Relaxed structures from a DFT study of the reaction TaBr* → Ta* + Br* on Si-terminated TaSi2(10-12) precovered with 3.9 Cl per nm²

They can include metastable forms and reference structures, such as a clean host or a free molecule. Learned potentials proposed many of the starting structures, and made any amorphous part.

A slab (Cl6Si60Ta27), relaxed in rev-vdW-DF2 with the first 45 atoms held:
93
Lattice="14.3049 0 0 -4.6427 10.6756 0 0 0 25" pbc="T T F"
Si 10.787 1.638 6
Si 6.519 2.264 6.038
Si -0.298 5.197 6
Si 9.74 5.822 6.038
Si 2.923 8.755 6
Si -1.344 9.381 6.038
Si 13.721 0.529 6.488
Si 2.636 4.087 6.488
Si 5.857 7.646 6.488
Ta 8.317 0.564 6.88
Si 4.068 1.101 6.86
Ta 11.538 4.123 6.88
Si 7.289 4.66 6.86
Ta 0.454 7.681 6.88
Si 10.509 8.218 6.86
Ta 0.257 3.004 7.31
Ta 3.478 6.563 7.31
Ta 6.698 10.121 7.31
Ta 1.67 0.107 7.74
Ta 4.891 3.665 7.74
Ta 8.112 7.224 7.74
Si 9.069 3.049 7.759
Si -2.015 6.607 7.759
Si 1.205 10.166 7.759
Si 12.182 1.921 8.132
Si 1.098 5.48 8.132
Si 4.319 9.038 8.132
Si 6.761 2.045 8.581
Si 2.493 2.671 8.62
Si 9.981 5.604 8.581
Si 5.714 6.229 8.62
Si -1.103 9.162 8.581
Si 8.935 9.788 8.62
Si 9.695 0.936 9.069
Si -1.389 4.494 9.069
Si 1.831 8.053 9.069
Si 0.042 1.508 9.442
Si 3.263 5.067 9.442
Si 6.483 8.625 9.442
Ta 4.291 0.971 9.461
Ta 7.512 4.53 9.461
Ta 10.733 8.088 9.461
Ta 10.536 3.411 9.891
Ta -0.548 6.97 9.891
Ta 2.672 10.528 9.891
Ta 11.956 0.526 10.29
Si 5.056 3.444 10.316
Ta 0.873 4.08 10.283
Si 8.263 6.997 10.311
Ta 4.083 7.632 10.283
Si -2.804 10.567 10.328
Si 8.19 2.314 10.699
Si 11.4 5.884 10.695
Si 0.308 9.452 10.69
Si 12.773 3.088 11.139
Si 1.694 6.643 11.136
Si 5.924 6.028 11.237
Si 9.104 9.566 11.249
Si 4.918 10.197 11.162
Si 2.666 2.443 11.278
Si 8.882 4.941 11.736
Si 5.644 1.334 11.754
Si -2.193 8.47 11.756
Ta 0.246 1.43 11.988
Ta 3.481 4.985 12.003
Ta 6.712 8.516 12.019
Si 2.539 9.003 12.142
Si 10.403 1.89 12.226
Si -0.672 5.441 12.179
Ta 3.342 0.225 12.422
Ta 6.546 3.811 12.387
Ta 9.74 7.361 12.404
Ta 7.9 0.856 12.821
Ta 11.161 4.399 12.811
Ta 0.096 7.989 12.81
Si 12.203 0.334 12.914
Si 1.107 3.899 12.906
Si 4.317 7.412 12.922
Si 4.222 2.81 13.146
Si -3.682 9.933 13.136
Si 7.297 6.242 13.255
Si 8.792 3.195 13.53
Si -2.244 6.693 13.495
Si 4.95 9.778 13.576
Si 1.103 10.31 13.614
Si 13.044 2.798 13.728
Si 1.922 6.344 13.735
Cl 9.75 8.699 14.74
Cl 3.391 1.56 14.756
Cl -1.139 7.615 15.13
Cl 9.979 4.062 15.154
Cl -0.916 2.38 15.773
Cl 2.253 5.895 15.775
